DFT results

compound, space group, case, theory, remark, result
RbSe2Sm, No. 166, -, HSE12, -, mean density of states in a window of roughly ±0.2 eV centred on EF 0.536 states/eV per atom; spin polarization around the Fermi energy 99.93 %; highest spin moment of any atom 5.378 μB
AsCr2, No. 129, "(001)-oriented surface, film thickness 6.2 Å", r²SCAN, -, mean density of states in a window of roughly ±0.2 eV centred on EF 0.774 states/eV per atom; spin polarization around the Fermi energy 63.77 %; highest spin moment of any atom 3.833 μB
Ni3Au2In2, R-3m, "(0001) surface, 6.7 Å film", r2SCAN+rVV10, doubtful, mean density of states in a window of roughly ±0.2 eV centred on EF 0.540 states/eV per atom
ZrPd2Au, I4/mmm, "(100) surface, 6.0 Å film", HSE, -, mean density of states in a window of roughly ±0.2 eV centred on EF 0.621 states/eV per atom